Within HSE06, Ni on Hf's site in monoclinic HfO2 (P21/c) (charge -2, spin 1, about C1 symmetry, nucleus: O with 3 Hf at 2.10 to 2.19 Å and 1 Ni at 2.20 Å, 2.2 Å from the atom with the most spin) is found to have a ¹⁷O A-tensor eigenvalue of smallest magnitude of -12.3 MHz, a ¹⁷O principal hyperfine coupling constant (middle by magnitude) of -12.3 MHz, a ¹⁷O HFC principal value Aii (greatest in magnitude) of -21.3 MHz and a core spin-polarisation contribution to A_iso(¹⁷O) of 1.62 MHz. C at the O position (C_O) in ordered Hf0.5Zr0.5O2 (#7) (polar orthorhombic phase, Hf and Zr in alternate (001) planes, charge +1, spin 1/2, on the O site with 2 Hf and 2 Zr at a mean 2.19 Å, about C1 symmetry, nucleus: O with 2 Zr at 2.04 to 2.18 Å and 1 Hf at 2.10 Å, 2.72 Å from the atom with the most spin) was studied in HSE06 (remark: this charge is never the stable one), where its ¹⁷O A-tensor eigenvalue of smallest magnitude equals -5.38 MHz, its ¹⁷O principal hyperfine coupling constant (middle by magnitude) equals -5.48 MHz, its ¹⁷O HFC principal value Aii (greatest in magnitude) equals -20.4 MHz and its core spin-polarisation contribution to A_iso(¹⁷O) equals 3.80 MHz. Cu at the Zr position (Cu_Zr) in monoclinic ZrO2 (charge +2, spin 3/2, about C1 symmetry, nucleus: O with 2 Zr at 2.08 to 2.11 Å and 1 O at 2.28 Å, 2.73 Å from the atom with the most spin) was studied in HSE06 (remark: a lower, rearranged state exists; the ground state is unsure), where its ¹⁷O A-tensor eigenvalue of smallest magnitude equals 21.5 MHz, its ¹⁷O principal hyperfine coupling constant (middle by magnitude) equals 22.1 MHz, its ¹⁷O HFC principal value Aii (greatest in magnitude) equals -91.0 MHz and its core spin-polarisation contribution to A_iso(¹⁷O) equals 32.7 MHz. Within HSE06, Ga at the Al position (Ga_Al) in alpha-Al2O3 (charge -1, spin 1/2, about C3 symmetry, nucleus: O with 4 Al at 1.86 to 1.99 Å, 3.2 Å from the atom with the most spin, mean of 3 alike) (remark: this charge is never the stable one) is found to have a ¹⁷O A-tensor eigenvalue of smallest magnitude of -7.39 MHz, a ¹⁷O principal hyperfine coupling constant (middle by magnitude) of -7.42 MHz, a ¹⁷O HFC principal value Aii (greatest in magnitude) of -9.19 MHz and a core spin-polarisation contribution to A_iso(¹⁷O) of 0.10 MHz. Fe at the Si position (Fe_Si) in low quartz (SiO2) (charge 0, spin 2, about C2 symmetry, nucleus: O with 1 Si at 1.62 Å and 1 Fe at 1.76 Å, 1.76 Å from the atom with the most spin, mean of 2 alike) was studied in HSE06, where its ¹⁷O A-tensor eigenvalue of smallest magnitude equals -9.03 MHz, its ¹⁷O principal hyperfine coupling constant (middle by magnitude) equals -15.9 MHz, its ¹⁷O HFC principal value Aii (greatest in magnitude) equals -24.0 MHz and its core spin-polarisation contribution to A_iso(¹⁷O) equals 4.14 MHz. The complex formed by a Mg vacancy and H in an interstitial position (V_Mg–H_i) in B1 MgO (charge 0, spin 1/2, about C4v symmetry, nucleus: O with 5 Mg at 2.14 to 2.23 Å, with the most spin) was studied in HSE06 (remark: HSE06, which gave the structure, may spread the hole too far), where its ¹⁷O A-tensor eigenvalue of smallest magnitude equals 69.4 MHz, its ¹⁷O principal hyperfine coupling constant (middle by magnitude) equals 69.4 MHz, its ¹⁷O HFC principal value Aii (greatest in magnitude) equals -277 MHz and its core spin-polarisation contribution to A_iso(¹⁷O) equals 96.9 MHz. Within HSE06, Cu at the Ga position (Cu_Ga) in beta-Ga2O3 (charge +1, spin 3/2, on the Ga site with 6 O at a mean 2.00 Å, about Cs symmetry, nucleus: O with 2 Ga at 1.84 to 1.94 Å and 1 Cu at 1.95 Å, 1.95 Å from the atom with the most spin, mean of 2 alike) is found to have a ¹⁷O A-tensor eigenvalue of smallest magnitude of -11.0 MHz, a ¹⁷O principal hyperfine coupling constant (middle by magnitude) of -12.1 MHz, a ¹⁷O HFC principal value Aii (greatest in magnitude) of -40.8 MHz and a core spin-polarisation contribution to A_iso(¹⁷O) of 8.16 MHz. Substitutional O (O_C) in diamond (C) (charge +1, spin 1/2, about C3v symmetry, nucleus: O with 3 C at 1.53 Å, part of the defect, 2.11 Å from the atom with the most spin) was studied in HSE06, where its ¹⁷O A-tensor eigenvalue of smallest magnitude equals -179 MHz, its ¹⁷O principal hyperfine coupling constant (middle by magnitude) equals -179 MHz, its ¹⁷O HFC principal value Aii (greatest in magnitude) equals -212 MHz and its core spin-polarisation contribution to A_iso(¹⁷O) equals 5.99 MHz.